Simulation summary

HSE06 run on Fe2 Mo1 P12 [No. 60] finished: calculated smallest direct band-gap energy E_g,dir = 1.02 eV, calculated E_gap with SO coupling = 0.64 eV
HSE06 run on MgNiF5 [P21/c] finished: calculated smallest direct band-gap energy E_g,dir = 3.56 eV
HSE06 run on F6 Mg2 Mn1 [No. 162] finished: calculated smallest direct band-gap energy E_g,dir = 6.19 eV
r2SCAN run on Cl1 Nd3 O8 Si2 [No. 62] (remark: 4f levels left out) finished: calculated smallest direct band-gap energy E_g,dir = 4.96 eV
HSE06 run on C8H9F8N4NiSb [No. 129] finished: calculated smallest direct band-gap energy E_g,dir = 3.66 eV, calculated E_gap with SO coupling = 3.66 eV
HSE06 run on Dy2ZrS5 [Pnma] (remark: 4f levels left out) finished: calculated smallest direct band-gap energy E_g,dir = 2.01 eV
HSE06 run on Al2 Mg1 O4 [No. 74] finished: calculated smallest direct band-gap energy E_g,dir = 6.64 eV, calculated E_gap with SO coupling = 6.64 eV
HSE06 run on C19H13N [No. 15] finished: calculated smallest direct band-gap energy E_g,dir = 2.59 eV, calculated E_gap with SO coupling = 2.59 eV
HSE06 run on Li2 Np1 O2 Pr1 Se2 [No. 99] (remark: 4f levels left out) finished: calculated smallest direct band-gap energy E_g,dir = 2.23 eV
HSE06 run on Cs4U3Si4O17 [Cm] finished: calculated smallest direct band-gap energy E_g,dir = 2.42 eV
HSE06 run on KAgPtF6 [P-31c] finished: calculated smallest direct band-gap energy E_g,dir = 4.00 eV, calculated E_gap with SO coupling = 3.89 eV, calculated direct band gap with SOC = 3.99 eV
HSE06 run on farringtonite (Mg3(PO4)2) finished: calculated smallest direct band-gap energy E_g,dir = 7.16 eV, calculated E_gap with SO coupling = 7.13 eV
HSE06 run on Al1 Nb1 O6 V1 [No. 102] finished: calculated smallest direct band-gap energy E_g,dir = 3.13 eV
HSE06 run on Cl5 Li1 Tl1 Tm1 [No. 15] (remark: 4f levels left out) finished: calculated smallest direct band-gap energy E_g,dir = 5.34 eV, calculated E_gap with SO coupling = 5.05 eV, calculated direct band gap with SOC = 5.10 eV
HSE06 run on KBaOF [R3m] finished: calculated smallest direct band-gap energy E_g,dir = 5.27 eV, calculated E_gap with SO coupling = 4.65 eV
r2SCAN run on Ag2 Ge1 Pb1 S4 [No. 40] finished: calculated smallest direct band-gap energy E_g,dir = 1.81 eV, calculated E_gap with SO coupling = 1.30 eV; vs measured: band gap = 1.68 eV (orthorhombic)
r2SCAN run on S1 Sc2 Se2 [No. 12] finished: calculated smallest direct band-gap energy E_g,dir = 1.28 eV
HSE06 run on Ce1 F8 La1 Li2 [No. 82] finished: calculated smallest direct band-gap energy E_g,dir = 4.87 eV
HSE06 run on Cs2 O14 Te2 U3 [No. 2] finished: calculated smallest direct band-gap energy E_g,dir = 4.04 eV, calculated E_gap with SO coupling = 3.57 eV, calculated direct band gap with SOC = 3.69 eV
HSE06 run on At1 Ba2 N2 [No. 15] finished: calculated smallest direct band-gap energy E_g,dir = 0.78 eV
HSE06 run on B2 N4 Sr3 [No. 71] finished: calculated smallest direct band-gap energy E_g,dir = 2.77 eV, calculated E_gap with SO coupling = 2.50 eV
HSE06 run on Bi1 Mg2 O6 Sc1 [No. 146] finished: calculated smallest direct band-gap energy E_g,dir = 3.64 eV, calculated E_gap with SO coupling = 3.58 eV, calculated direct band gap with SOC = 3.65 eV
HSE06 run on Ag1 Bi2 O6 Ru1 [No. 146] finished: calculated smallest direct band-gap energy E_g,dir = 1.75 eV
HSE06 run on Cr1 La1 O8 P2 [No. 147] finished: calculated smallest direct band-gap energy E_g,dir = 5.46 eV
HSE06 run on Ag1 Br1 H1 [No. 69] finished: calculated smallest direct band-gap energy E_g,dir = 3.32 eV, calculated E_gap with SO coupling = 3.11 eV
HSE06 run on CuTeF6 [C2/c] finished: calculated smallest direct band-gap energy E_g,dir = 3.18 eV, calculated E_gap with SO coupling = 3.07 eV
HSE06 run on Er2CrS4 [Pca21] (remark: 4f levels left out) finished: calculated smallest direct band-gap energy E_g,dir = 1.19 eV
HSE06 run on C3 N6 Sm2 [No. 12] (remark: 4f levels left out) finished: calculated smallest direct band-gap energy E_g,dir = 3.72 eV
HSE06 run on C10H12ClNO3 [No. 4] finished: calculated smallest direct band-gap energy E_g,dir = 4.75 eV, calculated E_gap with SO coupling = 4.75 eV
HSE06 run on matlockite-type CaHBr finished: calculated smallest direct band-gap energy E_g,dir = 5.19 eV, calculated E_gap with SO coupling = 5.15 eV
HSE06 run on Bi2 S6 Sr5 Te2 [No. 164] finished: calculated smallest direct band-gap energy E_g,dir = 1.60 eV, calculated E_gap with SO coupling = 0.60 eV, calculated direct band gap with SOC = 0.60 eV
HSE06 run on As1 Fe1 Li4 O6 [No. 5] finished: calculated smallest direct band-gap energy E_g,dir = 3.67 eV